Relaxed structures from a DFT study of Fe on Mo's site beside a vacancy of Se in free-standing monolayer 2H-MoSe2

They can include metastable forms and reference structures, such as a clean host or a free molecule. Learned potentials proposed many of the starting structures, and made any amorphous part.

A slab (FeMo80Se161, charge -1, net moment 1 μB), relaxed in r2SCAN+rVV10:
242
Lattice="29.733 0 0 -14.8665 25.7495 0 0 0 19" pbc="T T F"
Se 3.327 1.939 7.793
Se 26.423 1.924 7.8
Se -1.652 4.749 7.814
Se 1.663 4.757 7.808
Se -11.539 21.924 7.834
Se 11.525 21.908 7.832
Se 14.865 21.934 7.831
Se -13.198 24.784 7.784
Se -9.886 24.796 7.825
Se 9.879 24.786 7.826
Se 13.168 24.751 7.762
Se 0.009 1.699 7.949
Se 6.618 1.919 7.868
Se 9.917 1.912 7.901
Se 13.217 1.91 7.915
Se 16.518 1.91 7.915
Se 19.819 1.91 7.901
Se 23.121 1.914 7.867
Se 4.964 4.783 7.871
Se 8.264 4.775 7.901
Se 11.566 4.772 7.917
Se 14.869 4.771 7.923
Se 18.172 4.771 7.917
Se 21.475 4.772 7.901
Se 24.779 4.775 7.873
Se -3.3 7.621 7.883
Se 0.003 7.63 7.866
Se 3.306 7.629 7.88
Se 6.61 7.636 7.902
Se 9.913 7.633 7.919
Se 13.217 7.632 7.926
Se 16.521 7.632 7.926
Se 19.825 7.631 7.919
Se 23.129 7.631 7.903
Se -4.953 10.486 7.908
Se -1.651 10.491 7.895
Se 1.653 10.494 7.894
Se 4.955 10.49 7.907
Se 8.26 10.493 7.918
Se 11.564 10.492 7.925
Se 14.868 10.492 7.927
Se 18.172 10.491 7.925
Se 21.476 10.49 7.918
Se -6.605 13.349 7.916
Se 6.605 13.349 7.916
Se -3.303 13.35 7.911
Se -0.001 13.352 7.907
Se 3.302 13.351 7.91
Se 9.91 13.351 7.919
Se 13.215 13.352 7.92
Se 16.52 13.352 7.92
Se 19.824 13.351 7.919
Se -8.256 16.21 7.911
Se -4.953 16.21 7.912
Se -1.652 16.211 7.912
Se 1.649 16.211 7.912
Se 4.95 16.209 7.912
Se 8.253 16.207 7.91
Se 11.56 16.21 7.907
Se 14.866 16.213 7.905
Se 18.172 16.212 7.907
Se -9.905 19.07 7.89
Se -6.601 19.07 7.9
Se -3.301 19.071 7.909
Se -0.002 19.071 7.912
Se 3.297 19.069 7.909
Se 6.595 19.065 7.9
Se 9.898 19.062 7.89
Se 13.208 19.07 7.878
Se 16.521 19.074 7.879
Se -8.244 21.931 7.876
Se -4.946 21.932 7.898
Se -1.65 21.933 7.909
Se 1.647 21.932 7.909
Se 4.942 21.929 7.898
Se 8.235 21.923 7.874
Se -6.592 24.798 7.88
Se -3.297 24.796 7.905
Se 0 24.796 7.912
Se 3.296 24.795 7.905
Se 6.59 24.794 7.88
Fe 14.823 25.441 9.276
Mo 26.402 0.029 9.443
Mo 3.337 0.058 9.445
Mo -1.602 2.854 9.418
Mo 1.631 2.863 9.415
Mo 6.603 0.001 9.515
Mo 4.945 2.87 9.507
Mo 8.253 2.861 9.548
Mo 21.485 2.857 9.548
Mo 24.796 2.86 9.507
Mo -3.275 5.696 9.522
Mo 0.006 5.687 9.488
Mo 3.284 5.706 9.518
Mo 6.602 5.725 9.549
Mo -1.646 8.57 9.536
Mo 1.651 8.574 9.534
Mo -11.563 20.046 9.528
Mo -8.258 20.033 9.545
Mo 8.252 20.027 9.545
Mo 11.556 20.035 9.528
Mo 14.863 20.045 9.515
Mo -13.187 22.911 9.459
Mo -9.915 22.898 9.505
Mo -6.605 22.893 9.541
Mo 6.601 22.889 9.541
Mo 9.904 22.887 9.504
Mo 13.171 22.896 9.455
Mo 8.262 25.747 9.515
Mo 9.91 0 9.553
Mo 13.215 0 9.568
Mo 16.519 -0.001 9.568
Mo 19.823 -0.001 9.553
Mo 11.562 2.861 9.569
Mo 14.868 2.861 9.575
Mo 18.175 2.86 9.568
Mo 9.908 5.722 9.57
Mo 13.215 5.723 9.579
Mo 16.522 5.722 9.579
Mo 19.83 5.72 9.57
Mo 23.139 5.719 9.55
Mo -4.943 8.57 9.555
Mo 4.947 8.575 9.554
Mo 8.255 8.584 9.571
Mo 11.562 8.584 9.58
Mo 14.869 8.585 9.583
Mo 18.175 8.583 9.58
Mo 21.483 8.58 9.571
Mo -6.601 11.44 9.571
Mo -3.298 11.438 9.561
Mo 0 11.438 9.555
Mo 3.3 11.44 9.561
Mo 6.603 11.442 9.571
Mo 9.909 11.446 9.578
Mo 13.215 11.448 9.581
Mo 16.521 11.448 9.581
Mo 19.827 11.445 9.578
Mo -8.256 14.307 9.572
Mo -4.953 14.303 9.57
Mo -1.651 14.302 9.567
Mo 1.65 14.302 9.567
Mo 4.952 14.303 9.57
Mo 8.256 14.305 9.573
Mo 11.562 14.31 9.573
Mo 14.867 14.313 9.572
Mo 18.172 14.312 9.573
Mo -9.911 17.173 9.56
Mo -6.606 17.169 9.565
Mo -3.303 17.165 9.569
Mo -0.001 17.164 9.57
Mo 3.3 17.164 9.569
Mo 6.603 17.165 9.566
Mo 9.907 17.168 9.56
Mo 13.213 17.177 9.554
Mo 16.519 17.179 9.554
Mo -4.955 20.029 9.56
Mo -1.652 20.027 9.568
Mo 1.649 20.026 9.568
Mo 4.951 20.026 9.56
Mo -3.303 22.889 9.561
Mo -0.001 22.888 9.568
Mo 3.3 22.887 9.562
Se -13.327 24.935 10.985
Se 13.297 24.9 11.002
Se 3.219 1.921 11.127
Se 26.526 1.909 11.118
Se 14.863 22.003 11.123
Se -9.949 24.819 11.147
Se 9.943 24.81 11.145
Se 6.576 1.902 11.18
Se 9.896 1.905 11.213
Se 13.211 1.906 11.227
Se 16.525 1.905 11.227
Se 19.84 1.903 11.212
Se 23.163 1.898 11.18
Se -1.585 4.679 11.153
Se 1.601 4.685 11.151
Se 24.811 4.746 11.183
Se 4.929 4.756 11.181
Se 8.242 4.761 11.212
Se 11.556 4.765 11.229
Se 14.869 4.766 11.234
Se 18.181 4.764 11.229
Se 21.496 4.757 11.212
Se -3.278 7.59 11.194
Se 0.004 7.581 11.169
Se 3.284 7.596 11.193
Se 6.593 7.621 11.216
Se 9.903 7.626 11.23
Se 13.213 7.629 11.238
Se 16.524 7.628 11.237
Se 19.835 7.624 11.23
Se 23.145 7.616 11.217
Se -4.942 10.474 11.219
Se -1.645 10.467 11.207
Se 1.647 10.468 11.207
Se 4.945 10.477 11.218
Se 8.252 10.488 11.23
Se 11.56 10.493 11.236
Se 14.868 10.495 11.238
Se 18.176 10.492 11.236
Se 21.484 10.486 11.23
Se -6.603 13.349 11.228
Se -3.3 13.342 11.223
Se -0.001 13.339 11.22
Se 3.299 13.343 11.223
Se 6.602 13.349 11.228
Se 9.909 13.357 11.231
Se 13.215 13.362 11.232
Se 16.52 13.363 11.232
Se 19.825 13.358 11.231
Se -8.261 16.222 11.222
Se -4.956 16.214 11.225
Se -1.653 16.209 11.226
Se 1.65 16.209 11.226
Se 4.953 16.212 11.225
Se 8.258 16.219 11.223
Se 11.565 16.229 11.219
Se 14.867 16.235 11.215
Se 18.167 16.232 11.219
Se -9.921 19.098 11.2
Se -6.614 19.084 11.214
Se -3.308 19.076 11.222
Se -0.002 19.073 11.226
Se 3.304 19.075 11.223
Se 6.609 19.08 11.215
Se 9.914 19.09 11.201
Se 13.219 19.108 11.189
Se 16.51 19.111 11.188
Se -4.966 21.941 11.211
Se -1.656 21.936 11.223
Se 1.653 21.935 11.223
Se 4.961 21.939 11.211
Se 8.269 21.947 11.187
Se -11.582 21.983 11.164
Se -8.277 21.955 11.185
Se 11.57 21.969 11.164
Se -6.629 24.803 11.193
Se -3.312 24.797 11.218
Se 0 24.795 11.225
Se 3.312 24.795 11.218
Se 6.626 24.799 11.193

A slab (FeMo35Se71, charge -2, net moment 4 μB), relaxed in rev-vdW-DF2:
107
Lattice="19.8217 0 0 -9.9108 17.1661 0 0 0 19" pbc="T T F"
Se 0 1.86 7.765
Se 3.309 1.917 7.792
Se 16.513 1.916 7.792
Se -1.664 4.774 7.787
Se 1.665 4.773 7.788
Se 0 7.64 7.845
Se -8.271 16.192 7.803
Se -4.953 16.205 7.838
Se 4.952 16.204 7.838
Se 8.271 16.19 7.802
Se 6.607 1.912 7.862
Se 9.911 1.91 7.881
Se 13.215 1.912 7.862
Se 4.959 4.774 7.861
Se 8.259 4.772 7.889
Se 11.563 4.772 7.889
Se 14.864 4.774 7.861
Se -3.306 7.632 7.864
Se 3.306 7.631 7.864
Se 6.607 7.634 7.889
Se 9.911 7.633 7.899
Se 13.215 7.633 7.889
Se -4.953 10.487 7.881
Se -1.652 10.493 7.869
Se 1.652 10.493 7.869
Se 4.953 10.487 7.882
Se 8.257 10.492 7.892
Se 11.564 10.492 7.892
Se -6.602 13.342 7.854
Se -3.301 13.346 7.87
Se 0 13.349 7.87
Se 3.301 13.346 7.87
Se 6.601 13.342 7.854
Se 9.911 13.346 7.864
Se -1.65 16.21 7.866
Se 1.649 16.21 7.866
Fe -0.002 0.165 9.4
Mo -1.59 2.856 9.391
Mo 1.591 2.855 9.392
Mo 3.299 0.028 9.468
Mo 16.523 0.026 9.467
Mo 4.931 2.863 9.513
Mo 8.251 2.857 9.55
Mo 11.571 2.857 9.55
Mo 14.891 2.862 9.513
Mo -3.283 5.709 9.516
Mo 0 5.699 9.477
Mo 3.283 5.709 9.517
Mo -1.648 8.577 9.531
Mo 1.648 8.578 9.531
Mo -3.298 11.442 9.547
Mo 0 11.441 9.542
Mo 3.298 11.442 9.547
Mo -4.959 14.307 9.529
Mo -1.651 14.304 9.54
Mo 1.651 14.304 9.54
Mo 4.958 14.306 9.528
Mo 8.252 14.287 9.515
Mo 11.569 14.289 9.515
Mo -3.308 17.163 9.526
Mo 0 17.162 9.543
Mo 3.308 17.163 9.526
Mo 6.597 5.721 9.552
Mo 9.911 5.721 9.564
Mo 13.225 5.721 9.552
Mo -4.943 8.578 9.553
Mo 4.943 8.578 9.553
Mo 8.254 8.586 9.566
Mo 11.568 8.586 9.565
Mo -6.594 11.451 9.553
Mo 6.594 11.45 9.554
Mo 9.911 11.452 9.556
Se 3.185 1.913 11.138
Se 16.639 1.912 11.137
Se -1.59 4.676 11.148
Se 1.591 4.676 11.148
Se -8.344 16.324 11.083
Se 8.342 16.322 11.083
Se 6.568 1.902 11.2
Se 9.911 1.902 11.217
Se 13.254 1.902 11.2
Se 4.922 4.753 11.199
Se 8.247 4.761 11.225
Se 11.575 4.761 11.225
Se 14.901 4.752 11.199
Se -3.279 7.6 11.207
Se 0 7.586 11.179
Se 3.279 7.6 11.207
Se 6.594 7.626 11.228
Se 9.911 7.632 11.235
Se 13.229 7.626 11.228
Se -4.946 10.491 11.223
Se -1.647 10.479 11.212
Se 1.647 10.479 11.212
Se 4.946 10.49 11.223
Se 8.254 10.506 11.228
Se 11.568 10.506 11.228
Se -6.615 13.379 11.213
Se -3.31 13.36 11.209
Se 0 13.351 11.212
Se 3.31 13.359 11.209
Se 6.614 13.378 11.214
Se 9.912 13.392 11.203
Se -4.999 16.237 11.174
Se -1.665 16.215 11.208
Se 1.665 16.214 11.208
Se 4.999 16.236 11.174

A slab (FeMo80Se161, charge -2, net moment 4 μB), relaxed in r2SCAN+rVV10:
242
Lattice="29.733 0 0 -14.8665 25.7495 0 0 0 19" pbc="T T F"
Se -0.001 1.876 7.755
Se 3.307 1.911 7.777
Se 26.426 1.911 7.777
Se -1.667 4.796 7.767
Se 1.667 4.797 7.767
Se 0 7.661 7.839
Se -13.203 24.758 7.773
Se -9.893 24.779 7.83
Se 9.892 24.779 7.83
Se 13.201 24.757 7.773
Se 6.607 1.909 7.858
Se 9.911 1.907 7.899
Se 13.215 1.907 7.916
Se 16.518 1.907 7.916
Se 19.822 1.907 7.899
Se 23.126 1.909 7.858
Se 4.957 4.777 7.853
Se 8.258 4.771 7.895
Se 11.562 4.769 7.917
Se 14.867 4.769 7.924
Se 18.171 4.769 7.917
Se 21.475 4.771 7.895
Se 24.776 4.777 7.853
Se -3.307 7.644 7.864
Se 3.308 7.644 7.864
Se 6.607 7.636 7.896
Se 9.91 7.632 7.918
Se 13.214 7.631 7.93
Se 16.519 7.631 7.93
Se 19.823 7.631 7.918
Se 23.126 7.636 7.896
Se -4.956 10.498 7.904
Se -1.654 10.509 7.885
Se 1.654 10.51 7.885
Se 4.956 10.498 7.904
Se 8.258 10.494 7.92
Se 11.562 10.492 7.931
Se 14.867 10.492 7.935
Se 18.171 10.492 7.931
Se 21.475 10.494 7.92
Se -6.606 13.354 7.92
Se -3.304 13.359 7.911
Se 0 13.363 7.906
Se 3.304 13.359 7.911
Se 6.606 13.353 7.92
Se 9.909 13.352 7.928
Se 13.214 13.353 7.932
Se 16.519 13.353 7.932
Se 19.824 13.352 7.928
Se -8.254 16.21 7.92
Se -4.952 16.212 7.918
Se -1.651 16.216 7.916
Se 1.651 16.216 7.916
Se 4.952 16.212 7.918
Se 8.254 16.209 7.92
Se 11.56 16.211 7.921
Se 14.867 16.213 7.922
Se 18.173 16.212 7.921
Se -9.901 19.065 7.901
Se -6.598 19.067 7.909
Se -3.299 19.071 7.915
Se 0 19.073 7.917
Se 3.299 19.071 7.915
Se 6.598 19.067 7.909
Se 9.901 19.065 7.901
Se 13.21 19.069 7.9
Se 16.523 19.069 7.9
Se -11.55 21.915 7.854
Se -8.246 21.922 7.883
Se -4.946 21.927 7.902
Se -1.649 21.931 7.913
Se 1.648 21.931 7.913
Se 4.946 21.927 7.902
Se 8.245 21.922 7.883
Se 11.549 21.915 7.854
Se 14.866 21.921 7.855
Se -6.595 24.788 7.879
Se -3.299 24.793 7.906
Se 0 24.794 7.914
Se 3.299 24.793 7.906
Se 6.595 24.788 7.878
Mo 3.307 0.015 9.435
Mo 26.425 0.015 9.435
Fe -0.001 0.105 9.358
Mo -1.586 2.885 9.352
Mo 1.586 2.886 9.351
Mo 0 5.715 9.448
Mo 4.926 2.863 9.486
Mo 8.242 2.857 9.54
Mo 21.491 2.856 9.54
Mo 24.807 2.863 9.486
Mo -3.282 5.715 9.493
Mo 3.282 5.716 9.493
Mo 6.591 5.72 9.538
Mo 23.142 5.72 9.538
Mo -4.944 8.58 9.546
Mo -1.648 8.586 9.519
Mo 1.648 8.586 9.518
Mo 4.944 8.58 9.546
Mo 0 11.447 9.549
Mo -11.548 20.033 9.546
Mo 11.548 20.033 9.546
Mo 14.867 20.036 9.543
Mo -9.911 22.889 9.514
Mo -6.604 22.887 9.544
Mo 6.604 22.887 9.544
Mo 9.91 22.889 9.514
Mo 13.208 22.865 9.489
Mo 16.525 22.865 9.49
Mo -8.264 25.745 9.511
Mo 8.264 25.745 9.511
Mo 11.556 2.858 9.567
Mo 14.867 2.858 9.575
Mo 18.178 2.858 9.567
Mo 9.901 5.718 9.566
Mo 13.211 5.719 9.58
Mo 16.522 5.719 9.58
Mo 19.832 5.718 9.567
Mo 8.25 8.581 9.569
Mo 11.558 8.581 9.583
Mo 14.867 8.582 9.588
Mo 18.175 8.581 9.583
Mo 21.483 8.581 9.569
Mo -6.6 11.443 9.572
Mo -3.299 11.446 9.558
Mo 3.299 11.446 9.558
Mo 6.601 11.443 9.572
Mo 9.906 11.444 9.584
Mo 13.213 11.445 9.59
Mo 16.52 11.445 9.59
Mo 19.827 11.444 9.584
Mo -8.253 14.305 9.58
Mo -4.951 14.306 9.574
Mo -1.65 14.307 9.569
Mo 1.65 14.307 9.569
Mo 4.951 14.306 9.574
Mo 8.254 14.305 9.58
Mo 11.559 14.308 9.584
Mo 14.867 14.31 9.586
Mo 18.174 14.308 9.584
Mo -9.904 17.168 9.572
Mo -6.601 17.166 9.574
Mo -3.3 17.166 9.574
Mo 0 17.167 9.574
Mo 3.3 17.166 9.574
Mo 6.601 17.166 9.574
Mo 9.904 17.168 9.572
Mo 13.211 17.172 9.571
Mo 16.522 17.172 9.571
Mo -8.252 20.026 9.556
Mo -4.951 20.026 9.566
Mo -1.65 20.026 9.573
Mo 1.65 20.026 9.573
Mo 4.951 20.026 9.566
Mo 8.252 20.026 9.556
Mo -3.303 22.886 9.564
Mo 0 22.887 9.571
Mo 3.302 22.886 9.564
Mo -4.96 25.746 9.551
Mo -1.653 25.747 9.569
Mo 1.653 25.747 9.569
Mo 4.96 25.746 9.551
Se -13.284 24.896 11.043
Se 13.282 24.895 11.045
Se 3.17 1.914 11.08
Se 26.562 1.913 11.081
Se -1.585 4.688 11.107
Se 1.586 4.688 11.107
Se 0 7.589 11.147
Se -9.956 24.821 11.14
Se 9.955 24.821 11.14
Se 6.552 1.902 11.168
Se 9.884 1.903 11.208
Se 13.207 1.904 11.226
Se 16.527 1.904 11.226
Se 19.849 1.903 11.208
Se 23.181 1.902 11.168
Se 4.91 4.747 11.162
Se 24.823 4.747 11.162
Se 8.229 4.756 11.204
Se 11.548 4.761 11.227
Se 14.867 4.763 11.234
Se 18.185 4.761 11.227
Se 21.505 4.756 11.204
Se -3.276 7.597 11.177
Se 3.276 7.597 11.177
Se 6.583 7.614 11.208
Se 9.895 7.621 11.229
Se 13.209 7.624 11.24
Se 16.524 7.624 11.24
Se 19.838 7.621 11.229
Se 23.15 7.614 11.208
Se -4.94 10.476 11.215
Se -1.645 10.471 11.199
Se 1.645 10.471 11.199
Se 4.94 10.476 11.215
Se 8.246 10.483 11.231
Se 11.556 10.488 11.241
Se 14.867 10.49 11.245
Se 18.177 10.488 11.241
Se 21.487 10.483 11.231
Se -6.599 13.348 11.233
Se -3.297 13.344 11.224
Se 0 13.342 11.22
Se 3.298 13.344 11.224
Se 6.599 13.348 11.233
Se 9.905 13.354 11.239
Se 13.213 13.359 11.242
Se 16.521 13.359 11.242
Se 19.828 13.354 11.239
Se -8.255 16.218 11.232
Se -4.952 16.213 11.232
Se -1.65 16.21 11.23
Se 1.65 16.21 11.23
Se 4.952 16.213 11.232
Se 8.255 16.218 11.232
Se 11.56 16.227 11.232
Se 14.866 16.231 11.231
Se 18.173 16.227 11.232
Se -9.91 19.09 11.216
Se -6.608 19.082 11.223
Se -3.304 19.076 11.229
Se 0 19.074 11.231
Se 3.304 19.076 11.229
Se 6.608 19.081 11.223
Se 9.91 19.09 11.216
Se 13.213 19.101 11.207
Se 16.52 19.102 11.208
Se -4.964 21.94 11.215
Se -1.655 21.937 11.226
Se 1.655 21.936 11.226
Se 4.964 21.94 11.215
Se -11.573 21.967 11.18
Se -8.273 21.951 11.194
Se 8.273 21.951 11.193
Se 11.573 21.967 11.18
Se 14.866 21.98 11.167
Se -6.634 24.801 11.192
Se -3.316 24.796 11.218
Se 0 24.795 11.226
Se 3.315 24.796 11.218
Se 6.633 24.801 11.192
